DFT results

Within r2SCAN, rhombohedral perovskite mercury titanate (R-3c, no. 167) is found to have a net moment of 0.00 μB per atom.